| Compound | Space group | Case | Method | Remark | Result | lab value |
|---|---|---|---|---|---|---|
| trigonal RhCo3Si2 | P-3m1, no. 164 | - | DFT-r2SCAN | - | volume per atom 11.4 A^3/atom | - |
| HfSb | P213 | - | DFT-r2SCAN | - | density ρ 11.29 g/cm3; E_hull (compound itself excluded from the hull) 12 meV/atom; cohesive energy E_c 5.07 eV/atom; density of states at the Fermi energy 0.40 per eV per atom | - |
| Y2Cu5Bi | Amm2 | - | DFT-r2SCAN | - | density ρ 7.82 g/cm3; E_hull (compound itself excluded from the hull) 36 meV/atom; cohesive energy E_c 4.14 eV/atom; density of states at the Fermi energy 0.38 per eV per atom | - |
| monoclinic AlInCo2O6 | P21/c, no. 14 | - | r2SCAN+U | - | volume per atom 9.3 A^3/atom | - |
| monoclinic calcium metaborate | P21, no. 4 | - | DFT-r2SCAN | - | bulk modulus B_0 173 GPa | - |
| monoclinic nitrogen(IV) oxide(101) | P21/m, no. 11 | - | r2SCAN+rVV10 | - | specific surface energy 0.15 J/m2 | - |
| triclinic Sn3Pb5TiRb2Cs10S4 | P1, no. 1 | start: r²SCAN | derived from DFT (r2SCAN) | - | r²SCAN bandgap before the G₀W₀ correction 0.95 eV | - |
| orthorhombic SmRb3Sb2 | Cmce, no. 64 | - | r2SCAN+rVV10 | - | volume per atom 45.1 A^3/atom | - |
| trigonal ZrRhCoTe6 | P3m1, no. 156 | - | r2SCAN+rVV10 | - | net spin moment 0.00 Bohr magnetons per atom | - |
| hexagonal IrCo19Y4 | P-6m2, no. 187 | - | DFT-r2SCAN | - | volume per atom 14.0 A^3/atom | - |
| triclinic HfIn2Cu5Cs4F24 | P-1, no. 2 | - | r2SCAN+U | - | formation energy -2.70 eV/atom | - |
| monoclinic CrAlGeSe5 | C2/m, no. 12 | - | r2SCAN+rVV10 | - | density ρ 4.62 g/cm3; E_hull (compound itself excluded from the hull) 48 meV/atom; cohesive energy E_c 3.78 eV/atom | - |
| triclinic Ti12Cs23O35 | P1, no. 1 | - | DFT-HSE06 | - | theoretical energy band gap 2.51 eV | - |
| α-AgF2 | Pbca | - | DFT-r2SCAN | - | largest site-resolved magnetic moment 0.48 Bohr magnetons; spontaneous magnetization 0.00 T; energy change from FM to the most stable non-FM ordering -52 meV per magnetic atom | ordered moment = 0.66 μB (orthorhombic, for Ag, 4.2 K) |
| cubic Ru4VSi3 | Im-3m, no. 229 | - | DFT-r2SCAN | - | theoretical energy band gap 0.00 eV | - |
| tetragonal InPdCoSc(112) | P4/nmm, no. 129 | - | DFT-r2SCAN | - | work function φ 4.10 eV | - |
| SrBr2 | P42/mnm | - | DFT-r2SCAN | - | formation energy -2.39 eV/atom | SrBr2 (P4/n): formation enthalpy = -171 kcal/mol (298 K) |
| CaSnN2 | I-42d | (110) surface | r2SCAN+rVV10 | may be polar | specific surface energy 1.55 J/m2 | - |
| triclinic TaAl2ZnS6 | P1, no. 1 | - | r2SCAN+rVV10 | - | net spin moment 0.00 Bohr magnetons per atom | - |
| Sr3AuPO2 | Pmma | - | DFT-r2SCAN | - | theoretical energy band gap 0.30 eV | - |
| tetragonal PdMn | P4/mmm, no. 123 | - | DFT-r2SCAN | - | rigidity modulus 64 GPa; Young's modulus (Y) 164 GPa | - |
| monoclinic cobalt monosilicide | P21/c, no. 14 | - | DFT-r2SCAN | - | formation energy -0.45 eV/atom | CoSi (P213): formation enthalpy = -100.4 kJ/mol (298 K) |
| monoclinic Fe2Zn3Ba4Si3O16 | P21, no. 4 | - | DFT-r2SCAN | - | formation energy -2.61 eV/atom | - |
| hexagonal TiHf2O3 | P-62m, no. 189 | - | r2SCAN+rVV10 | - | rigidity modulus 144 GPa; Young's modulus (Y) 359 GPa | - |